Computed values

crystal; space group; functional; calculated band gap [eV]
Nb2Ni5Cu; P4/mmm; r²SCAN; 0.00